Task: estimate the TASK result for V_O defect in the interface region of a-SiO2 on a-InGaZnO4 (4.3 Å into the amorphous InGaZnO4 from interface 2, at a site bonded to 4 Zn) (remark: one site in one model; a metastable level in HSE06; the glass itself may hold the carrier; a nearby site is lower; a lower state of another sort isn't counted; not converged with the cell's size; a lower structure may be missing; the same calculation in HSE06 missed its lab check).
Answer: +2/+1 CTL referenced to the VBM of amorphous InGaZnO4 2.21 eV